[vdW-DF-C09] ZrSnPt3Se10 (P3m1), +1.6% biaxial strain in the (0001) plane, other dimensions held: density of states within about 0.4 eV of the Fermi energy = 0.207 states/eV per atom
[WC] monoclinic PbSn4HgSe6 (P2/m), +2% biaxial strain in the (010) plane: density of states within about 0.4 eV of the Fermi energy = 0.189 states/eV per atom
[HSE06 hybrid DFT] HfTaNbWSi2 (Cm): density of states within about 0.4 eV of the Fermi energy = 0.468 states/eV per atom
[DFT (PBEsol)] tetragonal iron digermanide (P4/mmm), spins ferromagnetic: density of states within about 0.4 eV of the Fermi energy = 0.560 states/eV per atom, electron spin polarization in an energy window around EF = 16.62 %, modulus of rigidity (Hill average) = 83.41 GPa, Hill Young's modulus EH = 208.9 GPa, c11 = 255.9 GPa, c12 = 74.75 GPa
[optB86b-vdW] tetragonal MnGaSn (I4/mmm), spins ferromagnetic: density of states within about 0.4 eV of the Fermi energy = 0.622 states/eV per atom, electron spin polarization in an energy window around EF = -9.75 %, largest local spin magnetic moment μ_spin = 2.251 Bohr magnetons
[HSE06+D3(BJ)] trigonal NbPt3S3Se5 (P3m1): density of states within about 0.4 eV of the Fermi energy = 0.228 states/eV per atom
[r2SCAN meta-GGA] monoclinic TaNb2Mo8 (C2/m), -1% biaxial strain in the (001) plane: density of states within about 0.4 eV of the Fermi energy = 0.487 states/eV per atom, E_strained − E_unstrained = 3.316 meV atom⁻¹, average of the two in-plane principal stresses (tension taken as positive) = -3.346 GPa
[DFT (PBEsol)] monoclinic HfZrB (P2/m), -1.6% biaxial strain in the (001) plane: density of states within about 0.4 eV of the Fermi energy = 0.628 states/eV per atom, E_strained − E_unstrained = 8.641 meV atom⁻¹, average of the two in-plane principal stresses (tension taken as positive) = -5.264 GPa
[r2SCAN meta-GGA] orthorhombic Be8HfTa3 (Fmmm): density of states within about 0.4 eV of the Fermi energy = 0.326 states/eV per atom
[SCAN+rVV10] tetragonal Co2PdNi9 (P4/mmm): density of states within about 0.4 eV of the Fermi energy = 0.995 states/eV per atom, electron spin polarization in an energy window around EF = -70.81 %, largest local spin magnetic moment μ_spin = 2.008 Bohr magnetons
[DFT (PBEsol)] orthorhombic WTi2IrO8 (Cmm2): density of states within about 0.4 eV of the Fermi energy = 0.197 states/eV per atom
[TM] Zn3Sn3Se2Te4 (C2/m): density of states within about 0.4 eV of the Fermi energy = 0.251 states/eV per atom